{"compound": "(100) CuAgZn2 surface", "space_group": "No. 123", "system": "CuAg-terminated, with 2 Zn beneath", "method": "r2SCAN meta-GGA", "vacuum work function [eV]": 4.24}